Computed values

orthorhombic La$_{2}$NiGa$_{2}$ in No. 63 by r2SCAN => formation energy -0.6 eV per atom
RbBa2O(PO4) in I4/mcm by HSE06 => calculated band gap 4.4 eV
orthorhombic K$_{3}$Nb$_{3}$O$_{6}$(BO$_{3}$)$_{2}$ in No. 26 by r2SCAN => bulk modulus 125 GPa
TlSbF6 in R-3 by HSE06 => calculated band gap 5.5 eV
orthorhombic TiTa$_{3}$Si$_{2}$(130) in No. 22 by r2SCAN => surface energy 2.7 J/m²
Sb4Te3 in R-3m by r2SCAN+D4 => bulk modulus 32 GPa
orthorhombic Ac$_{5}$Ni$_{2}$Pd$_{2}$In in No. 63 by r2SCAN => volume 29 Å³ per atom
Mn(SeO3)(SeO4) in P-3 by r2SCAN+U+rVV10 => bulk modulus 38 GPa
antiperovskite Fe$_{3}$InN(310) in No. 221 by r2SCAN => surface energy 1.3 J/m²
tetragonal TiSn$_{4}$Ge$_{3}$O$_{12}$ in No. 122 by r2SCAN => shear modulus 25 GPa, Young's modulus 64 GPa
trigonal Li$_{2}$Sc$_{2}$Zr$_{5}$N$_{8}$ in No. 156 by r2SCAN => bulk modulus 201 GPa
rhombohedral NaSrPaZrO$_{6}$ in No. 146 by HSE06 => calculated least direct gap 5.49 eV, calculated band gap with spin-orbit coupling 5.16 eV